According to HSE06, a H–Hf defect pair (H_i–Hf_Si) in alpha-quartz SiO2 (P3221, no. 154) (charge 0, spin 1/2, about C1 symmetry, nucleus: O with 2 Si at 1.61 Å, 2.46 Å from the atom with the most spin) (remark: this charge is never the stable one) has a net p spin on the atom (in its PAW sphere) of 0.012 electrons.
At the HSE06 level, N on the Al site (N_Al) in AlN (charge +1, spin 1/2, about Cs symmetry, nucleus: N with 1 N at 1.44 Å and 3 Al at 1.98 to 2.11 Å, 1.44 Å from the atom with the most spin) shows a net p spin on the atom (in its PAW sphere) of 0.031 electrons.
At the HSE06 level, Ti on Si's site next to interstitial H in β-Si3N4 (P63/m) (charge 0, spin 1/2, about Cs symmetry, nucleus: N with 2 Si at 1.67 Å and 1 Ti at 1.91 Å, 1.91 Å from the atom with the most spin) shows a net p spin on the atom (in its PAW sphere) of -0.003 electrons.
According to HSE06, a vacancy–Ge defect pair (Va_O–Ge_Al) in α-Al2O3 (charge 0, spin 1/2, about C1 symmetry, nucleus: O with 4 Al at 1.86 to 1.99 Å, 3.82 Å from the atom with the most spin) has a net p spin on the atom (in its PAW sphere) of 0.016 electrons.